DFT results

Compound; Space group; Case; Theory; Remark; Result; expt.
NbPt2Si3; Pmc21; neutral Si vacancy (next to 1 Nb, 5 Pt and 2 Si), 24-atom cell, from the pure elements; r2SCAN; -; E_f 2.74 eV; -
CoFe; P2_1/m; (010) surface plane, slab thickness = 16.0 Å; MACE-MPA-0 (machine-learned potential); -; specific surface energy 2.44 J m-2; -
In3Ga9Te2SeS9; P31m; neutral Ga antisite on the S site (Ga_S) (site 2 of 4), 24-atom supercell; HSE06; -; "calculated largest eigenvalue gap in the neighborhood of the Fermi level 0.911 eV; calculated energy of the lowest unoccupied state relative to the highest occupied state 0.000 eV"; -
ordered NiSi0.5Ge0.5; Pmc2_1; (010) surface plane, slab thickness = 5.6 Å; PBE; -; electron work function 4.11 eV; -
Na2S; Fm-3m; (110) surface, 20.3 Å film; PBE+D3(BJ); -; calculated minimum vertical band gap 2.515 eV; -
MnFe2; P-3m1; (0001) surface plane, slab thickness = 9.7 Å; PBEsol; doubtful; electron work function 4.09 eV; -
Nb4CN3; Fmm2; neutral Nb vacancy (V_Nb) (next to 2 C and 4 N), 24-atom supercell; PBEsol; -; density of states within about 0.4 eV of the Fermi energy 0.329 states/eV per atom; -
NaCoZr2F11; C2/m; O dopant on a F site (O_F) (site 5 of 5), doped with 9.09% oxygen; PBE0; -; "calculated largest eigenvalue gap in the neighborhood of the Fermi level 2.850 eV; calculated energy of the lowest unoccupied state relative to the highest occupied state 2.433 eV; net spin magnetization integrated over the cell 4 μB; maximum spin magnetic moment on a single atom 3.337 μB"; -
IrGe; Pnma; (010) surface plane, slab thickness = 5.3 Å; PBEsol; -; electron work function 4.91 eV; -
Mo3InTe3; P6_3/m; -; PBEsol; doubtful; "single-crystal elastic constant C44 28.78 GPa; Poisson's ratio (Voigt–Reuss–Hill average) 0.248; isotropic aggregate VP 3.180 km/s; aggregate shear-wave velocity VS 1.841 km/s; θD^el 210.0 K"; -
ordered Mg0.5Cd0.5Te; R3m; (11-20) surface plane, slab thickness = 4.6 Å; PBEsol; -; specific surface energy 0.28 J m-2; -
Sc2AlN3; I4/mmm; neutral Sc vacancy, 30-atom cell; PBE; doubtful: the moment doesn't fit the electron count, so bands are partly filled on this k-mesh; "net spin magnetization integrated over the cell 0.526 μB; maximum spin magnetic moment on a single atom 0.080 μB"; -
RbCl; Cmmm; Ba dopant on a Rb site (Ba_Rb), 6.25% Ba-doped, under -1.2% (110) epitaxial strain; PBEsol; -; "a 5.432 Å; b lattice parameter 5.583 Å; cell length c 3.841 Å; average of the 8 shortest interatomic distances from the doping site 3.246 Å; per-atom volume change ΔV/V0 1.051 %"; -
Pt6ZnSn; P4/mmm; Al substituting for Zn, 1 in 4; WC; -; density of states within about 0.4 eV of the Fermi energy 0.606 states/eV per atom; -
La2SbBi; R-3m; neutral Bi antisite on the Sb site (Bi_Sb), 28-atom supercell; PBEsol; -; "mean outward displacement of first-shell atoms from the defect site 0.030 Å; displacement d_max of the most displaced host atom 0.031 Å"; -
ordered Sr0.5Ca0.5S0.5Te0.5; R3m; (11-20) surface plane, slab thickness = 6.6 Å; PBE; -; specific surface energy 0.67 J m-2; -
Sb2Se3; Pnma; -; LDA; -; calculated E_gap 0.73 eV; band gap 1.2 eV (orthorhombic)
AlB3Sb2As2; Pm; -; MACE-MPA-0 (machine-learned potential); -; "Hill-averaged shear modulus GH 36.18 GPa; modulus of elasticity (Hill average) 95.33 GPa; ω_max(Γ) of the simulation cell 486.0 cm⁻¹; energy relative to the composition-weighted average of B2SbAs and Al2SbAs in their R3m forms 152.1 meV/atom; Poisson's ratio (Voigt–Reuss–Hill average) 0.317; empirically predicted hardness HV 5.463 GPa"; -
ordered WS0.75SeTe0.25; Cm; -; LDA; -; volume per atom 19.5 Å³ per atom; -
zinc-blende SnC; -; -; LDA; -; "a 5.001 Å; density ρ 6.944 g cm⁻³; average nearest-neighbor distance ⟨dNN⟩ 2.165 Å; average distance between Sn and its 4 nearest neighbours 2.165 Å"; -
MgHfRe2Fe2; Pm; neutral Re vacancy (V_Re) (site 3 of 4), 36-atom supercell; PBEsol; doubtful; net spin magnetization integrated over the cell 10.12 μB; -
Ge5Si; Imm2; (010) surface plane, 12.1-Å-thick slab passivated with hydrogen; PW91; -; IP 4.38 eV; -
Tl2CO; P3m1; -; LDA; doubtful: it includes the strain energy of another functional's geometry; formation energy from the elements 0.50 eV/atom; -
TaMoS2Se2; P3m1; Sb substituting for Ta, 1 in 4; MS2; doubtful: it includes the strain energy of another functional's geometry; ΔE_sub 4.22 eV; -